indium gallium oxide (amorphous, 1 In per 2 Ga), In atom (with a share of the trapped electrons; neighbours O at 2.13, 2.24, 2.27 and 2.44 Å; nearest metal In at 2.94 Å; 1.9 Å from the defect) at an O vacancy holding one H (charge -1; as H on metal; the missing O was bonded to 2 In and 1 Ga; nearest metals In at 1.9 Å, In at 1.9 Å, Ga at 1.9 Å, In at 3.3 Å and Ga at 3.5 Å) by r2SCAN ΔSCF (remark: not checked against measurements; a learned potential made the glass; metals trap two of the electrons, and in HSE06 such forms are almost never as stable as charge +1; without the cell's charged background, about 0.2 eV higher per unit of positive charge) → core-level In 3d binding-energy shift (relative to its element's mean in the defect-free film) -0.41 eV
amorphous In-Ga-Zn oxide (In:Ga:Zn = 2:1:2), In atom (neighbours O at 2.11, 2.14, 2.20, 2.23 and 2.37 Å; H at 1.92 Å; nearest metal Zn at 2.96 Å; 1.92 Å from the defect) at an O vacancy holding one H (charge -1; as H on metal; the missing O was bonded to 3 In and 1 Ga; nearest metals Ga at 1.8 Å, In at 2.2 Å, In at 2.4 Å, In at 2.5 Å and Ga at 3.4 Å) by r2SCAN ΔSCF (remark: not checked against measurements; a learned potential made the glass; it may ionize in a larger cell; metals trap two of the electrons, and in HSE06 such forms are almost never as stable as charge +1; without the cell's charged background, about 0.2 eV higher per unit of positive charge) → core-level In 3d binding-energy shift (relative to its element's mean in the defect-free film) -0.39 eV
a-In–Ga–Zn–O with cation ratio In:Ga:Zn = 1:3:6, In atom (with a share of the trapped electrons; neighbours O at 2.12, 2.42 and 2.55 Å; H at 1.90 Å; nearest metal Ga at 2.74 Å; 1.69 Å from the defect) at an O vacancy with one H 2.4 Å away (charge -1; as H on metal; the missing O was bonded to 2 In, 1 Ga and 1 Zn; the metals nearest to the vacant site are In at 1.7 Å, Ga at 1.9 Å, Zn at 2.3 Å, In at 2.6 Å and Zn at 3.4 Å) by LAK ΔSCF on r2SCAN geometries (remark: not checked against measurements; a learned potential made the glass; it may ionize in a larger cell; metals trap two of the electrons, and in HSE06 such forms are almost never as stable as charge +1; without the cell's charged background, about 0.2 eV higher per unit of positive charge) → core-level In 3d binding-energy shift (relative to its element's mean in the defect-free film) -0.42 eV
a-In–Ga–Zn–O with cation ratio In:Ga:Zn = 3:2:1, In atom (with a share of the trapped electrons; neighbours O at 2.17, 2.24, 2.26, 2.27 and 2.31 Å; nearest metal In at 3.09 Å; 1.74 Å from the defect) at an O vacancy (charge 0; the missing O was bonded to 2 In and 1 Ga; nearest metals In at 1.7 Å, In at 1.9 Å, Ga at 2.6 Å, Ga at 3.1 Å and Ga at 3.4 Å) by HSE06 ΔSCF on r2SCAN geometries (remark: not checked against measurements; a learned potential made the glass) → core-level In 3d binding-energy shift (relative to its element's mean in the defect-free film) -0.68 eV
a-In–Ga–Zn–O with cation ratio In:Ga:Zn = 2:3:1, In atom (neighbours O at 2.09, 2.16, 2.18, 2.18, 2.19 and 2.48 Å; nearest metal Ga at 3.12 Å), defect-free, quenched sample 7 by LAK ΔSCF on r2SCAN geometries (remark: not checked against measurements; a learned potential made the glass) → core-level In 3d binding-energy shift (relative to its element's mean in the defect-free film) 0.09 eV
a-SiO2/a-InGaZnO4 stack (model 2), In atom (bonded to 5 O at 2.08 to 2.17 Å; 5.2 Å from the defect's centre; 1.2 Å into the amorphous InGaZnO4 from the interface) at an O vacancy with added H (charge +3; 2.4 Å into the amorphous InGaZnO4 from the interface) in a stack by PBEsol ΔSCF on HSE06 geometries (remark: atoms' shifts narrowly missed their lab check; one small model of the interface; includes a wider rearrangement of the stack; an unsure alignment; atoms move off their sites; the passivant doesn't stay bonded at the defect) → core-level In 3d binding-energy shift (relative to the same atom without the defect) 0.25 eV, initial-state part of the In 3d shift (relative to the same atom without the defect) 0.28 eV, final-state (screening) part of the In 3d shift (relative to the same atom without the defect) -0.03 eV
amorphous In-Zn oxide (In:Zn = 1:1), In atom (with a share of the trapped electrons; neighbours O at 2.08, 2.18 and 2.22 Å; nearest metal Zn at 2.97 Å; 5.04 Å from the defect) at an O vacancy holding one H (charge -1; as H on metal; the missing O was bonded to 1 In and 2 Zn; nearest metals Zn at 1.7 Å, Zn at 1.9 Å, In at 2.1 Å, Zn at 3.3 Å and Zn at 3.5 Å) by LAK ΔSCF on r2SCAN geometries (remark: not checked against measurements; a learned potential made the glass; it may ionize in a larger cell; metals trap two of the electrons, and in HSE06 such forms are almost never as stable as charge +1; without the cell's charged background, about 0.2 eV higher per unit of positive charge) → core-level In 3d binding-energy shift (relative to its element's mean in the defect-free film) -0.90 eV
a-In–Ga–Zn–O with cation ratio In:Ga:Zn = 2:1:3, In atom (neighbours O at 2.09, 2.12, 2.17, 2.23, 2.26 and 2.35 Å; nearest metal In at 3.21 Å), defect-free, quenched sample 7 by HSE06 ΔSCF on r2SCAN geometries (remark: not checked against measurements; a learned potential made the glass) → core-level In 3d binding-energy shift (relative to its element's mean in the defect-free film) -0.29 eV